Compound & Symmetry & Case & Method & Remark & Result \\
\hline
Sc4RuIr3 & I4/mmm & - & r²SCAN & - & e-ph resistivity at room temperature (I ∥ ab) 3.256 μΩ cm; phonon-limited electrical resistivity ρ$_{c}$ at room temperature 3.122 μΩ cm; electron-phonon coupling parameter 0.087; electron mean free path (EMFP) at room temperature 48.02 nm \\
CuNbVO$_{6}$ & No. 1 & - & HSE06 & doubtful: the cell and its end members may not have kept one structure & formation energy referenced to the P$\bar{1}$ phases of CuV$_{2}$O$_{6}$ and CuNb$_{2}$O$_{6}$ 23.69 meV/atom \\
In2Ga2As3Sb & P3m1 & -0.8% uniaxial strain along [1-100] & PBEsol & - & V/N 27 Å^3/atom \\
K2SnSe3 & P-1 & - & HSE06 & - & computed VBM–CBM gap 2.7 eV \\
HfRuNiAl & F-43m & - & LDA & - & V/N 14 Å^3/atom \\
RbLiCdS$_{2}$ & No. 119 & - & PET-OMat-S (machine-learned potential) & - & lowest optical-branch frequency at the BZ center (negative for an imaginary mode) 42.82 cm⁻¹ \\
Cs$_{3}$RbPd$_{2}$Te$_{4}$ & No. 5 & at a pressure of 2 GPa & revPBE0 & - & computed VBM–CBM gap 1.9 eV \\
Ta4GeSi & I422 & - & PET-OMat-S (machine-learned potential) & - & C$_{44}$ 114.3 GPa; Poisson's ratio (Voigt–Reuss–Hill average) 0.287; longitudinal acoustic velocity (polycrystalline average) 5.016 km/s; transverse wave speed c$_{T}$ in a polycrystalline solid 2.743 km/s; Debye temperature derived from elastic moduli 357.3 K \\
Sc2Se3 & C2/c & - & r²SCAN & - & V/N 24 Å^3/atom \\
Y$_{6}$InBiO$_{2}$ & No. 225 & - & PET-OMAD-S (machine-learned potential) & without LO-TO splitting & top zone-centre optical mode 417 cm⁻¹ \\
AuPbBi & P3m1 & - & WC & - & D(E) averaged from about 0.2 eV below to about 0.2 eV above E$_{F}$ 0.474 states/eV per atom; average Fermi velocity 9.712 10⁵ m/s \\
NiAgC4N4 & Cmcm & - & HSE06+D3(BJ) & - & computed VBM–CBM gap 2.2 eV \\